Task: estimate the PBE0-D3(BJ) result for gaseous TaF5(NHMe2).
Answer: electric dipole moment 5.21 D, energy of the highest-lying occupied molecular orbital -9.53 eV, calculated HOMO–LUMO gap 7.99 eV, zero point energy 282.8 kJ/mol, standard entropy S° at 298 K 456 J/(mol K) and harmonic IR peak position of the most intense band 636 1/cm

Q: What does PBE0-D3(BJ) give for gaseous Mo(NtBu)2Et2?
A: The electric dipole moment is 0.69 D, the energy of the highest-lying occupied molecular orbital is -6.31 eV, the calculated HOMO–LUMO gap is 5.08 eV, the zero point energy is 1001.7 kJ/mol, the standard entropy S° at 298 K is 638 J/(mol K) and the harmonic IR peak position of the most intense band is 1278 1/cm.

Q: What does scalar-relativistic r²SCAN give for an isolated neutral Al–Cr atom pair (lowest state found, a positive value means Cr is the positive end of the dipole)?
A: The μ(R = 1 Å) is 2.92 D, the μ(R = 1.1 Å) is 3.45 D, the μ(R = 1.2 Å) is 3.62 D, the μ(R = 1.3 Å) is 3.20 D, the μ(R = 1.4 Å) is 2.85 D and the μ(R = 1.5 Å) is 2.90 D.

Q: What does scalar-relativistic r²SCAN give for an isolated neutral V–Pd atom pair (lowest state found, a positive value means Pd is the positive end of the dipole)?
A: The μ(R = 2 Å) is -1.63 D.

Q: What does PBE0-D3(BJ) give for gaseous SiMe4?
A: The electric dipole moment is 0.00 D, the energy of the highest-lying occupied molecular orbital is -8.31 eV, the calculated HOMO–LUMO gap is 8.05 eV, the zero point energy is 386.2 kJ/mol, the standard entropy S° at 298 K is 356 J/(mol K) and the harmonic IR peak position of the most intense band is 878 1/cm.

Q: What does scalar-relativistic r²SCAN give for an isolated neutral Si–Te atom pair (lowest state found, a positive value means Te is the positive end of the dipole)?
A: The μ(R = 0.6 Å) is 0.97 D, the μ(R = 0.7 Å) is 4.42 D, the μ(R = 0.8 Å) is 4.70 D, the μ(R = 0.9 Å) is 4.01 D, the μ(R = 1 Å) is 3.31 D and the μ(R = 1.1 Å) is 2.74 D.

Task: estimate the PBE0-D3(BJ) result for gaseous Hf(NMe2)3(dmp) (dmp: 3-dimethylaminopropyl).
Answer: electric dipole moment 3.17 D, energy of the highest-lying occupied molecular orbital -5.21 eV, calculated HOMO–LUMO gap 4.87 eV, zero point energy 1079.0 kJ/mol, standard entropy S° at 298 K 670 J/(mol K) and harmonic IR peak position of the most intense band 2948 1/cm

Q: What does ωB97X-D3(BJ) give for gaseous Zn(CH3N(CH3)NH)(C2H5)?
A: The dipole moment μ is 0.68 D.

Task: estimate the ωB97M-V without VV10//ωB97X-D3(BJ) result for gaseous TaF2(OH) (name: difluoro(hydroxo)tantalum).
Answer: μ 2.77 D

Q: What does PBE0-D3(BJ) give for gaseous Si(NMe2)3(NEtMe)?
A: The electric dipole moment is 0.08 D, the energy of the highest-lying occupied molecular orbital is -5.83 eV, the calculated HOMO–LUMO gap is 5.58 eV, the zero point energy is 947.3 kJ/mol, the standard entropy S° at 298 K is 595 J/(mol K) and the harmonic IR peak position of the most intense band is 2972 1/cm.

Q: What does PBE0-D3(BJ) give for gaseous [CdMe2]2?
A: The electric dipole moment is 0.00 D, the energy of the highest-lying occupied molecular orbital is -6.97 eV, the calculated HOMO–LUMO gap is 6.26 eV, the zero point energy is 369.6 kJ/mol, the standard entropy S° at 298 K is 512 J/(mol K) and the harmonic IR peak position of the most intense band is 696 1/cm.

Q: What does ωB97M-V without VV10//ωB97X-D3(BJ) give for gaseous c-C4H7F (name: fluorocyclobutane)?
A: The μ is 1.96 D and the static electronic polarizability (α_xx + α_yy + α_zz)/3 is 7.19 Å^3.

Q: What does scalar-relativistic r²SCAN give for an isolated neutral Ca–As atom pair (lowest state found, a positive value means As is the positive end of the dipole)?
A: The μ(R = 0.2 Å) is -0.09 D, the μ(R = 0.25 Å) is -1.09 D, the μ(R = 0.3 Å) is -2.64 D, the μ(R = 0.35 Å) is -3.40 D, the μ(R = 0.4 Å) is -4.23 D and the μ(R = 0.45 Å) is -4.17 D.

Task: estimate the ωB97M-V without VV10//ωB97X-D3(BJ) result for gaseous BCl(OMe) (name: chloro(methoxo)boron).
Answer: μ 2.57 D

Task: estimate the PBE0-D3(BJ) result for gaseous WH6.
Answer: electric dipole moment 1.74 D, energy of the highest-lying occupied molecular orbital -8.52 eV, calculated HOMO–LUMO gap 6.14 eV, zero point energy 120.7 kJ/mol, standard entropy S° at 298 K 251 J/(mol K) and harmonic IR peak position of the most intense band 1996 1/cm

Q: What does scalar-relativistic r²SCAN give for an isolated neutral As–Mo atom pair (lowest state found, a positive value means Mo is the positive end of the dipole)?
A: The μ(R = 0.3 Å) is -3.52 D, the μ(R = 0.35 Å) is 1.12 D, the μ(R = 0.4 Å) is 0.93 D, the μ(R = 0.45 Å) is -0.60 D, the μ(R = 0.5 Å) is -0.47 D and the μ(R = 0.6 Å) is -0.67 D.